Calculated properties

At the r²SCAN with HSE06 band edges level, a Ge atom occupying a P lattice site in monoclinic Ag₃P₁₁ (Cm) (site 4b at 0.33 0.28 0.27) shows an acceptor ionization energy (0/-) of 0.04 eV and a (0/-) level's depth below the conduction band minimum of 1.40 eV.